Simulation summary

| crystal | space group | system | method | remark | result |
|---|---|---|---|---|---|
| a Si dangling bond (backed by three O) near the interface of SiO2 on Si(110) | - | 4.3 Å into the amorphous SiO2 from interface 2, total charge 0, reaction: Si• + H2O → Si-OH + H | RPBE | one path at one site in one model; an end point may not be fully relaxed; more than one step, with one saddle converged; r2SCAN's zero-point terms may not suit the hybrids; not checked against measurements | energy of the transition state relative to the neutral dangling bond alone and H2O in the gas 0.61 eV |
| Si2 Ti1 | Cmcm | boron trapped by the silicon vacancy, lowest-energy Si site, B coordinated by 2 Si and 6 Ti | r2SCAN+rVV10 on rescaled r2SCAN geometries | not checked against measurements | binding energy of interstitial B to the vacancy (positive if they attract, without zero-point energy) 2.79 eV; binding energy of interstitial B to the vacancy (positive if they attract, with zero-point energy from r2SCAN) 2.84 eV |
| WC | P-6m2 | interstitial Cd | r²SCAN | not checked against measurements; it pushes an atom of C off its site | solution energy (against bulk Cd) 14.76 eV |
| N2 O1 Si2 | Cmc21 | defect pair of aluminum substituting for silicon and aluminum substituting for silicon, charge +1, spin 3/2, about C1 symmetry, nucleus: O with 2 Si at 1.61 to 1.65 Å, 4.16 Å from the atom with the most spin | DD-PBE0 on HSE06 geometries | - | isotropic ¹⁷O hyperfine coupling a -4.38 MHz; axial ¹⁷O hyperfine coupling b (A∥ = a + 2b) -1.75 MHz; quadrupole coupling eQVzz/h of ¹⁷O -5.19 MHz; net spin on the atom (in its Voronoi cell) 0.027 electrons |
| amorphous Ga-Zn-O with Ga:Zn = 5:1 | - | O atom (bonded to 1 Ga and 2 Zn; 3.56 Å from the defect) at an O vacancy holding one H (charge +1; as H on metal; the missing O was bonded to 3 Ga; nearest metals Ga at 1.8 Å, Ga at 2.3 Å, Ga at 3.1 Å, Zn at 3.1 Å and Ga at 3.5 Å) | r²SCAN | not checked against measurements; a learned potential made the glass; without the cell's charged background, about 0.2 eV higher per unit of positive charge; with the core hole its sign may differ | initial-state O 1s binding-energy shift (relative to its element's mean in the defect-free film) -0.05 eV; initial-state O 1s binding-energy shift (relative to the same atom without the defect) 0.40 eV |
| amorphous Ga-Zn-O with Ga:Zn = 1:5 | - | Zn atom (bonded to 4 O; 3.40 Å from the defect) at interstitial H (charge -1; as a hydroxyl; nearest metals Zn at 2.5 Å, Zn at 2.5 Å, Zn at 3.3 Å, Zn at 3.4 Å and Zn at 3.6 Å) | r²SCAN | such values missed their lab check; a learned potential made the glass; it may ionize in a larger cell; metals trap two of the electrons, and in HSE06 such forms are almost never as stable as charge +1 | quadrupole coupling C_Q of ⁶⁷Zn 26.5 MHz; field-gradient asymmetry η 0.43 |
| atomic N adsorbed on GaN(10-10), with one NH2 on each top Ga and one H on each top N | - | 1.01 adsorbates per nm² | rev-vdW-DF2//r2SCAN+rVV10 | not checked against measurements; at best metastable, as a reacted form is lower in r2SCAN+rVV10 | adsorption energy (negative if bound) -1.61 eV; adsorption energy (against half a free N2 molecule) 3.55 eV |
| GaAl3P4 | P-43m | Gd on Ga's site, an ordered alloy | HSE06 | - | only stable charge 0.00 e |